Calculated properties

## ordered AlSe0.5S0.5 (R3m, No. 160)
r²SCAN+D3(BJ) results
hole effective mass (harmonic mean over directions): 0.596 m_0

## ordered Sn0.25Ge0.75Se0.75Te0.25 (Pm, No. 6), +2.4% equibiaxial strain in (001), other strain components zero
r²SCAN+rVV10 results
hole effective mass (harmonic mean over directions): 0.500 m_0
E_strain: 6.894 meV atom⁻¹
mean biaxial stress (tension positive): 1.780 GPa